Calculated properties

Calculations on the gas-phase protolysis RuCl4 + CH3CH(CH3)OH → Ru(CH3CH(CH3)O)Cl3 + HCl with transition-state theory with Eckart tunneling on PBE0-D3(BJ)//ωB97X-D3(BJ) (remark: the same calculation in ωB97M-V missed its lab check on rates; a ground state's spin is unsure) yield a log10 of the rate constant in cm³ molecule⁻¹ s⁻¹ (100 °C, high-pressure limit) of -15.4, a log10 of the rate constant in cm³ molecule⁻¹ s⁻¹ (200 °C, high-pressure limit) of -15.3, a log10 of the rate constant in cm³ molecule⁻¹ s⁻¹ (300 °C, high-pressure limit) of -15.2 and a log10 of the rate constant in cm³ molecule⁻¹ s⁻¹ (400 °C, high-pressure limit) of -15.1.
With transition-state theory with Eckart tunneling on PBE0-D3(BJ)//ωB97X-D3(BJ), we obtain for the homogeneous gas-phase protolytic reaction between Si(OCH3)4 and HBr producing SiBr(OCH3)3 and CH3OH (remark: the same calculation in ωB97M-V missed its lab check on rates) a log10 of the rate constant in cm³ molecule⁻¹ s⁻¹ (100 °C, high-pressure limit) of -23.5, a log10 of the rate constant in cm³ molecule⁻¹ s⁻¹ (200 °C, high-pressure limit) of -21.4, a log10 of the rate constant in cm³ molecule⁻¹ s⁻¹ (300 °C, high-pressure limit) of -20.0 and a log10 of the rate constant in cm³ molecule⁻¹ s⁻¹ (400 °C, high-pressure limit) of -19.0.
Calculations on the gas-phase ligand exchange PtH2(CH3)Cp + BH3 → PtH3Cp + BH2CH3 with transition-state theory with Eckart tunneling on PBE0-D3(BJ)//ωB97X-D3(BJ) (remark: not checked against measurements; a lower saddle may exist; part of the path wasn't followed, so the barrier may be higher) yield a log10 of the rate constant in cm³ molecule⁻¹ s⁻¹ (100 °C, high-pressure limit) of -20.8, a log10 of the rate constant in cm³ molecule⁻¹ s⁻¹ (200 °C, high-pressure limit) of -19.2, a log10 of the rate constant in cm³ molecule⁻¹ s⁻¹ (300 °C, high-pressure limit) of -18.1 and a log10 of the rate constant in cm³ molecule⁻¹ s⁻¹ (400 °C, high-pressure limit) of -17.3.
Calculations on the gas-phase reaction Hf(CH3O)(MeCp)2(CH3) + cyclo[CH2SiH2CH2SiH2] → Hf(CH2SiH2CH2SiH2OCH3)(MeCp)2(CH3) (second reactant: a molecular model of a carbosilane ring of two Si; surface modeled: a low-k organosilicate) with transition-state theory with Eckart tunneling on PBE0-D3(BJ)//ωB97X-D3(BJ) (remark: not checked against measurements; part of the path wasn't followed, so the barrier may be higher) yield a log10 of the rate constant in cm³ molecule⁻¹ s⁻¹ (100 °C, high-pressure limit) of -28.6, a log10 of the rate constant in cm³ molecule⁻¹ s⁻¹ (200 °C, high-pressure limit) of -26.3, a log10 of the rate constant in cm³ molecule⁻¹ s⁻¹ (300 °C, high-pressure limit) of -24.7 and a log10 of the rate constant in cm³ molecule⁻¹ s⁻¹ (400 °C, high-pressure limit) of -23.6.
With transition-state theory with Eckart tunneling on PBE0-D3(BJ)//ωB97X-D3(BJ), we obtain for the gas-phase abstraction Nb(CH3)3Cl2 + H → Nb(CH2)(CH3)2Cl2 + H2 (remark: not checked against measurements) a log10 of the rate constant in cm³ molecule⁻¹ s⁻¹ (100 °C, high-pressure limit) of -11.9, a log10 of the rate constant in cm³ molecule⁻¹ s⁻¹ (200 °C, high-pressure limit) of -11.6, a log10 of the rate constant in cm³ molecule⁻¹ s⁻¹ (300 °C, high-pressure limit) of -11.3 and a log10 of the rate constant in cm³ molecule⁻¹ s⁻¹ (400 °C, high-pressure limit) of -11.1.
Calculations on the gas-phase oxidative addition RhCl3 + CH3CH2I → Rh(C2H5)Cl3I with transition-state theory with Eckart tunneling on CCSD(T)//ωB97X-D3(BJ) (remark: the same calculation in ωB97M-V missed its lab check on rates; a ground state's spin is unsure; needs a change of spin, so may be far slower; another path, which needs no crossing of spins, may set the rate; may be far slower at low pressure; backside and radical paths weren't searched; its basis overbinds saddles with such heavy atoms, so the barrier is probably too low) yield a log10 of the rate constant in cm³ molecule⁻¹ s⁻¹ (100 °C, triplet path, high-pressure limit) of -17.5, a log10 of the rate constant in cm³ molecule⁻¹ s⁻¹ (200 °C, triplet path, high-pressure limit) of -16.8, a log10 of the rate constant in cm³ molecule⁻¹ s⁻¹ (300 °C, triplet path, high-pressure limit) of -16.3 and a log10 of the rate constant in cm³ molecule⁻¹ s⁻¹ (400 °C, triplet path, high-pressure limit) of -15.9.
With transition-state theory with Eckart tunneling on PW6B95-D3(BJ)//ωB97X-D3(BJ), we obtain for the homogeneous gas-phase protolytic reaction between Ta(OH)F4 and H2O producing Ta(OH)2F3 and HF (remark: the same calculation in ωB97M-V missed its lab check on rates) a log10 of the rate constant in cm³ molecule⁻¹ s⁻¹ (100 °C, high-pressure limit) of -15.7, a log10 of the rate constant in cm³ molecule⁻¹ s⁻¹ (200 °C, high-pressure limit) of -15.2, a log10 of the rate constant in cm³ molecule⁻¹ s⁻¹ (300 °C, high-pressure limit) of -14.8 and a log10 of the rate constant in cm³ molecule⁻¹ s⁻¹ (400 °C, high-pressure limit) of -14.6.
Calculations on the oxidative addition reaction Mo(CH2CHCHCH2)2 + CH3CH2I → Mo(CH2CHCHCH2)2(C2H5)I in the gas phase with transition-state theory with Eckart tunneling on ωB97M-V//ωB97X-D3(BJ) (remark: this method missed its lab check on rates; needs a change of spin, so may be far slower; may be far slower at low pressure; backside and radical paths weren't searched) yield a log10 of the rate constant in cm³ molecule⁻¹ s⁻¹ (100 °C, singlet path, high-pressure limit) of -17.8, a log10 of the rate constant in cm³ molecule⁻¹ s⁻¹ (200 °C, singlet path, high-pressure limit) of -17.5, a log10 of the rate constant in cm³ molecule⁻¹ s⁻¹ (300 °C, singlet path, high-pressure limit) of -17.3 and a log10 of the rate constant in cm³ molecule⁻¹ s⁻¹ (400 °C, singlet path, high-pressure limit) of -17.1.
With transition-state theory with Eckart tunneling on PBE0-D3(BJ)//ωB97X-D3(BJ), we obtain for the oxidative addition reaction CoH(PF3)3 + NH3 → CoH2(NH2)(PF3)3 in the gas phase (remark: the same calculation in ωB97M-V missed its lab check on rates; a lower saddle may exist; needs a change of spin, so may be far slower; may be far slower at low pressure; the pair may be trapped as a complex; a path in another spin may be far faster) a log10 of the rate constant in cm³ molecule⁻¹ s⁻¹ (100 °C, quintet path, high-pressure limit) of -55.6, a log10 of the rate constant in cm³ molecule⁻¹ s⁻¹ (200 °C, quintet path, high-pressure limit) of -46.4, a log10 of the rate constant in cm³ molecule⁻¹ s⁻¹ (300 °C, quintet path, high-pressure limit) of -40.4 and a log10 of the rate constant in cm³ molecule⁻¹ s⁻¹ (400 °C, quintet path, high-pressure limit) of -36.1.
With transition-state theory with Eckart tunneling on ωB97M-V//ωB97X-D3(BJ), we obtain for the gas-phase ligand exchange Zr(N(CH3)2)4 + Si2H6 → ZrH(N(CH3)2)3 + CH3N(CH3)SiH2SiH3 (remark: not checked against measurements) a log10 of the rate constant in cm³ molecule⁻¹ s⁻¹ (100 °C, high-pressure limit) of -18.7, a log10 of the rate constant in cm³ molecule⁻¹ s⁻¹ (200 °C, high-pressure limit) of -18.1, a log10 of the rate constant in cm³ molecule⁻¹ s⁻¹ (300 °C, high-pressure limit) of -17.7 and a log10 of the rate constant in cm³ molecule⁻¹ s⁻¹ (400 °C, high-pressure limit) of -17.3.
Calculations on the gas-phase ligand exchange Mo(CH3)3F3 + Al(CH3)3 → Mo(CH3)4F2 + Al(CH3)2F with transition-state theory with Eckart tunneling on PBE0-D3(BJ)//ωB97X-D3(BJ) (remark: not checked against measurements; in ωB97M-V at 300 °C it's limited by collisions, so only an upper bound; overstated, as the saddle lies below the reactants) yield a log10 of the rate constant in cm³ molecule⁻¹ s⁻¹ (100 °C, high-pressure limit) of -9.5, a log10 of the rate constant in cm³ molecule⁻¹ s⁻¹ (200 °C, high-pressure limit) of -9.5, a log10 of the rate constant in cm³ molecule⁻¹ s⁻¹ (300 °C, high-pressure limit) of -10.1 and a log10 of the rate constant in cm³ molecule⁻¹ s⁻¹ (400 °C, high-pressure limit) of -10.8.
Calculations on the oxidative addition reaction IrCl(CO)3 + SiH2Cl2 → Ir(SiH2Cl)Cl2(CO)3 in the gas phase with transition-state theory with Eckart tunneling on PBE0-D3(BJ)//ωB97X-D3(BJ) (remark: the same calculation in ωB97M-V missed its lab check on rates; may be far slower at low pressure) yield a log10 of the rate constant in cm³ molecule⁻¹ s⁻¹ (100 °C, high-pressure limit) of -29.2, a log10 of the rate constant in cm³ molecule⁻¹ s⁻¹ (200 °C, high-pressure limit) of -26.3, a log10 of the rate constant in cm³ molecule⁻¹ s⁻¹ (300 °C, high-pressure limit) of -24.3 and a log10 of the rate constant in cm³ molecule⁻¹ s⁻¹ (400 °C, high-pressure limit) of -23.0.
With transition-state theory with Eckart tunneling on r2SCAN-D4//ωB97X-D3(BJ), we obtain for the gas-phase oxidative addition Ir(hfac)(CO)2 + SiH2Cl2 -> IrH(SiHCl2)(hfac)(CO)2 (hfac = hexafluoroacetylacetonate) (hfac: hexafluoroacetylacetonate) (remark: the same calculation in ωB97M-V missed its lab check on rates; may be far slower at low pressure) a log10 of the rate constant in cm³ molecule⁻¹ s⁻¹ (100 °C, high-pressure limit) of -21.8, a log10 of the rate constant in cm³ molecule⁻¹ s⁻¹ (200 °C, high-pressure limit) of -20.4, a log10 of the rate constant in cm³ molecule⁻¹ s⁻¹ (300 °C, high-pressure limit) of -19.5 and a log10 of the rate constant in cm³ molecule⁻¹ s⁻¹ (400 °C, high-pressure limit) of -18.9.
With transition-state theory with Eckart tunneling on r2SCAN-D4//ωB97X-D3(BJ), we obtain for the gas-phase reaction between Nb(CH3)3Cl2 and atomic Cl yielding Nb(CH2)(CH3)2Cl2 and HCl by abstraction (remark: not checked against measurements) a log10 of the rate constant in cm³ molecule⁻¹ s⁻¹ (100 °C, high-pressure limit) of -9.4, a log10 of the rate constant in cm³ molecule⁻¹ s⁻¹ (200 °C, high-pressure limit) of -9.3, a log10 of the rate constant in cm³ molecule⁻¹ s⁻¹ (300 °C, high-pressure limit) of -9.3 and a log10 of the rate constant in cm³ molecule⁻¹ s⁻¹ (400 °C, high-pressure limit) of -9.3.
Calculations on the gas-phase ligand-exchange reaction ReF6 + AlI3 → ReF5I + AlFI2 with transition-state theory with Eckart tunneling on r2SCAN-D4//ωB97X-D3(BJ) (remark: not checked against measurements; overstated, as the saddle lies below the reactants; strong spin-orbit coupling is left out) yield a log10 of the rate constant in cm³ molecule⁻¹ s⁻¹ (100 °C, high-pressure limit) of -15.3, a log10 of the rate constant in cm³ molecule⁻¹ s⁻¹ (200 °C, high-pressure limit) of -15.4, a log10 of the rate constant in cm³ molecule⁻¹ s⁻¹ (300 °C, high-pressure limit) of -15.4 and a log10 of the rate constant in cm³ molecule⁻¹ s⁻¹ (400 °C, high-pressure limit) of -15.4.
Calculations on the gas-phase silylation VOCl3 + SiH2Cl2 → VO(SiHCl2)Cl2 + HCl with transition-state theory with Eckart tunneling on PW6B95-D3(BJ)//ωB97X-D3(BJ) (remark: not checked against measurements) yield a log10 of the rate constant in cm³ molecule⁻¹ s⁻¹ (100 °C, high-pressure limit) of -35.9, a log10 of the rate constant in cm³ molecule⁻¹ s⁻¹ (200 °C, high-pressure limit) of -31.4, a log10 of the rate constant in cm³ molecule⁻¹ s⁻¹ (300 °C, high-pressure limit) of -28.4 and a log10 of the rate constant in cm³ molecule⁻¹ s⁻¹ (400 °C, high-pressure limit) of -26.2.
With transition-state theory with Eckart tunneling on PBE0-D3(BJ)//ωB97X-D3(BJ), we obtain for the gas-phase protolysis Ru(CH3)Cp(CO)2 + HBr → RuCpBr(CO)2 + CH4 (remark: the same calculation in ωB97M-V missed its lab check on rates) a log10 of the rate constant in cm³ molecule⁻¹ s⁻¹ (100 °C, high-pressure limit) of -21.8, a log10 of the rate constant in cm³ molecule⁻¹ s⁻¹ (200 °C, high-pressure limit) of -20.1, a log10 of the rate constant in cm³ molecule⁻¹ s⁻¹ (300 °C, high-pressure limit) of -18.9 and a log10 of the rate constant in cm³ molecule⁻¹ s⁻¹ (400 °C, high-pressure limit) of -18.1.
With transition-state theory with Eckart tunneling on PW6B95-D3(BJ)//ωB97X-D3(BJ), we obtain for Co(CH2CHCH2)(CO)3 + (CH3)3CNH2 → Co((CH3)3CNH)(CO)3 + CH3CHCH2 (protonolysis, gas phase) (remark: the same calculation in ωB97M-V missed its lab check on rates; needs a change of spin, so may be far slower) a log10 of the rate constant in cm³ molecule⁻¹ s⁻¹ (100 °C, triplet path, high-pressure limit) of -31.1, a log10 of the rate constant in cm³ molecule⁻¹ s⁻¹ (200 °C, triplet path, high-pressure limit) of -27.6, a log10 of the rate constant in cm³ molecule⁻¹ s⁻¹ (300 °C, triplet path, high-pressure limit) of -25.3 and a log10 of the rate constant in cm³ molecule⁻¹ s⁻¹ (400 °C, triplet path, high-pressure limit) of -23.5.
Calculations on the oxidative addition reaction RhCl3 + Cl2 → RhCl5 in the gas phase with transition-state theory with Eckart tunneling on r2SCAN-D4//ωB97X-D3(BJ) (remark: the same calculation in ωB97M-V missed its lab check on rates; a ground state's spin is unsure; part of the path wasn't followed, so the barrier may be higher; needs a change of spin, so may be far slower; another path, which needs no crossing of spins, may set the rate; may be far slower at low pressure) yield a log10 of the rate constant in cm³ molecule⁻¹ s⁻¹ (100 °C, triplet path, high-pressure limit) of -9.5, a log10 of the rate constant in cm³ molecule⁻¹ s⁻¹ (200 °C, triplet path, high-pressure limit) of -9.6, a log10 of the rate constant in cm³ molecule⁻¹ s⁻¹ (300 °C, triplet path, high-pressure limit) of -9.9 and a log10 of the rate constant in cm³ molecule⁻¹ s⁻¹ (400 °C, triplet path, high-pressure limit) of -10.3.
With transition-state theory with Eckart tunneling on PBE0-D3(BJ)//ωB97X-D3(BJ), we obtain for the gas-phase abstraction Al(C2H5)3 + F → Al(CH3CH)(C2H5)2 + HF (remark: in ωB97M-V at 300 °C it's limited by collisions, so only an upper bound; overstated, as the saddle lies below the reactants; the pair may be trapped as a complex) a log10 of the rate constant in cm³ molecule⁻¹ s⁻¹ (100 °C, high-pressure limit) of -9.3, a log10 of the rate constant in cm³ molecule⁻¹ s⁻¹ (200 °C, high-pressure limit) of -9.2, a log10 of the rate constant in cm³ molecule⁻¹ s⁻¹ (300 °C, high-pressure limit) of -9.2 and a log10 of the rate constant in cm³ molecule⁻¹ s⁻¹ (400 °C, high-pressure limit) of -9.1.
Calculations on the gas-phase abstraction Sc(Me-amd)Cp2 + CH3 → Sc(CH3NC(CH3)NCH2)Cp2 + CH4 (Me-amd: N,N'-dimethylacetamidinate) with transition-state theory with Eckart tunneling on PW6B95-D3(BJ)//ωB97X-D3(BJ) (remark: not checked against measurements) yield a log10 of the rate constant in cm³ molecule⁻¹ s⁻¹ (100 °C, high-pressure limit) of -16.1, a log10 of the rate constant in cm³ molecule⁻¹ s⁻¹ (200 °C, high-pressure limit) of -15.7, a log10 of the rate constant in cm³ molecule⁻¹ s⁻¹ (300 °C, high-pressure limit) of -15.4 and a log10 of the rate constant in cm³ molecule⁻¹ s⁻¹ (400 °C, high-pressure limit) of -15.2.
With transition-state theory with Eckart tunneling on PBE0-D3(BJ)//ωB97X-D3(BJ), we obtain for the gas-phase ligand exchange GeH4 + BCl3 → GeH3Cl + BHCl2 (remark: not checked against measurements) a log10 of the rate constant in cm³ molecule⁻¹ s⁻¹ (100 °C, high-pressure limit) of -26.3, a log10 of the rate constant in cm³ molecule⁻¹ s⁻¹ (200 °C, high-pressure limit) of -23.4, a log10 of the rate constant in cm³ molecule⁻¹ s⁻¹ (300 °C, high-pressure limit) of -21.5 and a log10 of the rate constant in cm³ molecule⁻¹ s⁻¹ (400 °C, high-pressure limit) of -20.1.
With transition-state theory with Eckart tunneling on PBE0-D3(BJ)//ωB97X-D3(BJ), we obtain for the gas-phase protolysis Ti(CH3)2Cp2 + N2H4 → Ti(NH2NH)(CH3)2Cp + CpH (remark: the same calculation in ωB97M-V missed its lab check on rates) a log10 of the rate constant in cm³ molecule⁻¹ s⁻¹ (100 °C, high-pressure limit) of -23.6, a log10 of the rate constant in cm³ molecule⁻¹ s⁻¹ (200 °C, high-pressure limit) of -21.6, a log10 of the rate constant in cm³ molecule⁻¹ s⁻¹ (300 °C, high-pressure limit) of -20.3 and a log10 of the rate constant in cm³ molecule⁻¹ s⁻¹ (400 °C, high-pressure limit) of -19.3.
Calculations on the gas-phase reaction Rh(C2H4)2(acac) + GeH4 → RhH(C2H4)2(GeH3)(acac) (acac: acetylacetonate) with transition-state theory with Eckart tunneling on ωB97M-V//ωB97X-D3(BJ) (remark: this method missed its lab check on rates; may be far slower at low pressure) yield a log10 of the rate constant in cm³ molecule⁻¹ s⁻¹ (100 °C, high-pressure limit) of -18.9, a log10 of the rate constant in cm³ molecule⁻¹ s⁻¹ (200 °C, high-pressure limit) of -17.7, a log10 of the rate constant in cm³ molecule⁻¹ s⁻¹ (300 °C, high-pressure limit) of -17.0 and a log10 of the rate constant in cm³ molecule⁻¹ s⁻¹ (400 °C, high-pressure limit) of -16.4.
Calculations on the gas-phase reaction MoCp2 + Si(NH2)(OSiH3)3 → MoH(NHSi(OSiH3)3)Cp2 (second reactant: a molecular model of an amino group on oxide; surface modeled: silicon oxynitride) with transition-state theory with Eckart tunneling on PBE0-D3(BJ)//ωB97X-D3(BJ) (remark: not checked against measurements; needs a change of spin, so may be far slower; another path, which needs no crossing of spins, may set the rate) yield a log10 of the rate constant in cm³ molecule⁻¹ s⁻¹ (100 °C, singlet path, high-pressure limit) of -22.3, a log10 of the rate constant in cm³ molecule⁻¹ s⁻¹ (200 °C, singlet path, high-pressure limit) of -21.4, a log10 of the rate constant in cm³ molecule⁻¹ s⁻¹ (300 °C, singlet path, high-pressure limit) of -20.8 and a log10 of the rate constant in cm³ molecule⁻¹ s⁻¹ (400 °C, singlet path, high-pressure limit) of -20.3.
Calculations on the gas-phase protolysis Ru(acac)2(CO)2 + N2H4 → Ru(NH2NH)(acac)(CO)2 + Hacac (Hacac: acetylacetone (enol), acac: acetylacetonate) with transition-state theory with Eckart tunneling on PBE0-D3(BJ)//ωB97X-D3(BJ) (remark: the same calculation in ωB97M-V missed its lab check on rates) yield a log10 of the rate constant in cm³ molecule⁻¹ s⁻¹ (100 °C, high-pressure limit) of -27.1, a log10 of the rate constant in cm³ molecule⁻¹ s⁻¹ (200 °C, high-pressure limit) of -24.5, a log10 of the rate constant in cm³ molecule⁻¹ s⁻¹ (300 °C, high-pressure limit) of -22.7 and a log10 of the rate constant in cm³ molecule⁻¹ s⁻¹ (400 °C, high-pressure limit) of -21.5.
With transition-state theory with Eckart tunneling on ωB97M-V//ωB97X-D3(BJ), we obtain for the homogeneous gas-phase protolytic reaction between W(OH)3Cl2 and H2O producing W(OH)4Cl and HCl (remark: this method missed its lab check on rates; a structure keeps a stray imaginary mode; strong spin-orbit coupling is left out) a log10 of the rate constant in cm³ molecule⁻¹ s⁻¹ (100 °C, high-pressure limit) of -15.6, a log10 of the rate constant in cm³ molecule⁻¹ s⁻¹ (200 °C, high-pressure limit) of -15.1, a log10 of the rate constant in cm³ molecule⁻¹ s⁻¹ (300 °C, high-pressure limit) of -14.8 and a log10 of the rate constant in cm³ molecule⁻¹ s⁻¹ (400 °C, high-pressure limit) of -14.5.
With transition-state theory with Eckart tunneling on ωB97M-V//ωB97X-D3(BJ), we obtain for the homogeneous gas-phase protolytic reaction between SnCl3I and HI producing SnCl2I2 and HCl (remark: this method missed its lab check on rates) a log10 of the rate constant in cm³ molecule⁻¹ s⁻¹ (100 °C, high-pressure limit) of -24.8, a log10 of the rate constant in cm³ molecule⁻¹ s⁻¹ (200 °C, high-pressure limit) of -22.4, a log10 of the rate constant in cm³ molecule⁻¹ s⁻¹ (300 °C, high-pressure limit) of -20.7 and a log10 of the rate constant in cm³ molecule⁻¹ s⁻¹ (400 °C, high-pressure limit) of -19.5.
With transition-state theory with Eckart tunneling on r2SCAN-D4//ωB97X-D3(BJ), we obtain for the gas-phase reaction MoCl5 + Si(OH)(NH2)3 → Mo(OSi(NH2)3)Cl4 + HCl (second reactant: a molecular model of a silanol on nitride; surface modeled: silicon nitride) (remark: not checked against measurements; another of the model's groups binds in the highest saddle, which may lie too low; overstated, as the saddle lies below the reactants) a log10 of the rate constant in cm³ molecule⁻¹ s⁻¹ (100 °C, high-pressure limit) of -11.9.
Calculations on the gas-phase protolysis SiH(CH3)3 + PH3 → CH3SiH(CH3)PH2 + CH4 with transition-state theory with Eckart tunneling on r2SCAN-D4//ωB97X-D3(BJ) (remark: the same calculation in ωB97M-V missed its lab check on rates) yield a log10 of the rate constant in cm³ molecule⁻¹ s⁻¹ (100 °C, high-pressure limit) of -49.0, a log10 of the rate constant in cm³ molecule⁻¹ s⁻¹ (200 °C, high-pressure limit) of -41.5, a log10 of the rate constant in cm³ molecule⁻¹ s⁻¹ (300 °C, high-pressure limit) of -36.5 and a log10 of the rate constant in cm³ molecule⁻¹ s⁻¹ (400 °C, high-pressure limit) of -33.0.
With transition-state theory with Eckart tunneling on CCSD(T)//ωB97X-D3(BJ), we obtain for the gas-phase oxidative addition IrCp + H2O → IrHCp(OH) (remark: the same calculation in ωB97M-V missed its lab check on rates; needs a change of spin, so may be far slower; another path, which needs no crossing of spins, may set the rate; overstated, as the saddle lies below the reactants; may be far slower at low pressure; strong spin-orbit coupling is left out; its basis overbinds saddles with such heavy atoms, so the barrier is probably too low) a log10 of the rate constant in cm³ molecule⁻¹ s⁻¹ (100 °C, singlet path, high-pressure limit) of -9.3, a log10 of the rate constant in cm³ molecule⁻¹ s⁻¹ (200 °C, singlet path, high-pressure limit) of -9.2, a log10 of the rate constant in cm³ molecule⁻¹ s⁻¹ (300 °C, singlet path, high-pressure limit) of -9.2 and a log10 of the rate constant in cm³ molecule⁻¹ s⁻¹ (400 °C, singlet path, high-pressure limit) of -9.3.
Calculations on the gas-phase protolysis TaH3Cp2 + PH3 → TaH2(PH2)Cp2 + H2 with transition-state theory with Eckart tunneling on PBE0-D3(BJ)//ωB97X-D3(BJ) (remark: the same calculation in ωB97M-V missed its lab check on rates) yield a log10 of the rate constant in cm³ molecule⁻¹ s⁻¹ (100 °C, high-pressure limit) of -35.3, a log10 of the rate constant in cm³ molecule⁻¹ s⁻¹ (200 °C, high-pressure limit) of -30.5, a log10 of the rate constant in cm³ molecule⁻¹ s⁻¹ (300 °C, high-pressure limit) of -27.4 and a log10 of the rate constant in cm³ molecule⁻¹ s⁻¹ (400 °C, high-pressure limit) of -25.2.